crystal	functional	calculated widest DOS gap near the Fermi level EF [eV]	calculated energy gap between occupied and unoccupied states [eV]	experiment
B1 GaN	PBEsol+D3(BJ)	0.620	0.620	GaN (phase not stated): band gap = 3.4 eV (direct, approximate)